DFT results

We ran DFT-PBEsol on Nb2CN (P3m1) and found that its formation enthalpy is -0.97 eV atom⁻¹.